Computed values

formula, symmetry, system, theory, remark, ε(2+/+) − Ev [eV], Ec − ε(2+/+) [eV], ε(+/0) − Ev [eV], Ec − ε(+/0) [eV]
GeSc₂Te₄, C2/m, "point defect V_Te, on the 4i (0.12, 0, 0.46) site", HSE06, further charges may be stable, 0.80, 0.00, 0.80, 0.00